Computed values

compound	case	functional	remark	contact hyperfine coupling to the Zn-67 nucleus [MHz]	smallest-magnitude principal component of the zinc-67 hyperfine interaction [MHz]	principal value of A(⁶⁷Zn) with the second-largest magnitude [MHz]	⁶⁷Zn hyperfine principal value (largest in magnitude) [MHz]
melt-quenched amorphous InGaZnO4 (quench rate 3 K/ps)	Zn atom (neighbours O at 1.95, 1.98, 1.98 and 1.99 Å; H at 1.94 Å; nearest metal Ga at 2.95 Å; 1.94 Å from the defect) at interstitial H (charge 0; as H on metal; nearest metals Zn at 1.8 Å, Zn at 1.9 Å, Ga at 2.5 Å, Zn at 2.8 Å and Ga at 3.2 Å)	DFT-r2SCAN	a learned potential made the glass; the structure isn't a minimum in HSE06; the isotropic part lacks core polarization; this form is never the stable one in HSE06	-26.8	-13.3	-29.7	-37.5
amorphous mixed oxide of indium, gallium and zinc in the atomic proportions 1:3:6	Zn atom (neighbours O at 1.87, 1.96 and 1.98 Å; nearest metal Ga at 3.02 Å; 1.94 Å from the defect) with the most spin in its sphere at an O vacancy (charge +1; the missing O was bonded to 1 In, 2 Ga and 1 Zn; nearest metals Ga at 1.7 Å, Zn at 1.9 Å, In at 2.5 Å, Ga at 2.7 Å and Ga at 3.0 Å)	LAK on r²SCAN geometries	not checked against measurements; a learned potential made the glass; it may ionize in a larger cell; the isotropic part lacks core polarization; this form is never the stable one in HSE06	237	228	229	254
amorphous Ga-Zn-O with Ga:Zn = 1:2	Zn atom (neighbours O at 1.93, 1.94, 2.00 and 2.29 Å; nearest metal Zn at 2.91 Å; 1.99 Å from the defect) at an O vacancy (charge +1; the missing O was bonded to 1 Ga and 3 Zn; nearest metals Ga at 1.6 Å, Zn at 2.0 Å, Zn at 2.2 Å, Zn at 2.3 Å and Zn at 3.2 Å)	LAK on r²SCAN geometries	not checked against measurements; a learned potential made the glass; the isotropic part lacks core polarization; this form is never the stable one in HSE06	16.6	12.3	13.8	23.8